optB88-vdW+U gives PdFeOTe in No. 129 (uniaxial [110] strain of -0.5%) a density of states within about 0.2 eV of the Fermi energy of 0.428 states/eV per atom, a spin polarization near the Fermi level of -1.95 % and a largest on-site spin moment of 3.843 μB.
HISS gives PbO2 in Pnnm (at 1.5 GPa) a computed bandgap of 1.23 eV. Experimentally, PbO2 (β, P42/mnm) at ambient pressure has an optical gap of 1.7 eV.